First-principles data

Tl4V2O7 in P-3m1 | HSE | calculated bandgap: 3.26 eV